Simulation summary

Task: estimate the r²SCAN result for Ba3H2As4O14 (space group C2/c).
Answer: formation energy -2.0 eV/atom

Q: What does HSE give for Lu(OH)2Br (space group P21/m)?
A: The computed band gap is 5.4 eV.

Task: estimate the r²SCAN result for Y2PdZn4Ga3 (space group P-4m2).
Answer: unscreened plasma energy of free electrons 5.09 eV, least unscreened plasma energy over polarisations 4.98 eV, lowest plasmon 13.80 eV, plasmonic quality −ε1/ε2 at 633 nm 0.28, sunlight absorbed by an opaque piece 38 % and daylight through a 10 nm film 31 %

Task: estimate the HSE result for C17H13NO4Ti (space group P21).
Answer: computed band gap 3.6 eV

Q: What does r²SCAN give for Ba2Bi2CuMgF14 (space group C2/c)?
A: The nearest neighbours (Cu–F) is 1.91 Å, the nearest neighbours (Mg–F) is 1.91 Å, the nearest neighbours (Bi–F) is 2.20 Å and the nearest neighbours (Ba–F) is 2.64 Å.

Task: estimate the r²SCAN result for Ag4Se (space group I4/m).
Answer: states at the Fermi level per eV per atom of its element (Ag 4d) 0.016 and states at the Fermi level per eV per atom of its element (Se 4p) 0.18

Task: estimate the r²SCAN result for Y3CAs (space group Cmcm).
Answer: volume 22 Å³/atom

Q: What does r²SCAN give for MnRhAs2 (space group Pmn21)?
A: The electrons per atom (filled shells, As 4p) is 3.6 and the band centre from the Fermi level (filled shells, As 4p) is -4.21 eV.

Q: What does HSE give for ZnTeF6 (space group R-3)?
A: The computed band gap is 4.9 eV.

Q: What does r²SCAN give for MnZn (space group P4/nmm)?
A: The colour CIELAB (L*) is 74, the colour CIELAB (a*) is 4, the colour CIELAB (b*) is -3 and the colour CIELAB (C*) is 5.

Q: What does r²SCAN give for PdAs (space group Pnma)?
A: The volume is 17 Å³/atom.

Task: estimate the r²SCAN+U result for Zn2Cr2O7 (space group Cm).
Answer: mean Bader basin volume (Zn) 9.6 Å³, mean Bader basin volume (Cr) 7.3 Å³ and mean Bader basin volume (O) 14.1 Å³